r2SCAN+rVV10//rev-vdW-DF2 gives SiH2I2 adsorbed on Co/Si-terminated CoSi(100) precovered with 1.9 (Cp) per nm² (1.56 nm² cell) (remark: the same calculation in rev-vdW-DF2 missed its lab check on clean surfaces; it may split as it lands; the slab's lower magnetic state isn't used) an adsorption energy (negative if bound) of -2.72 eV.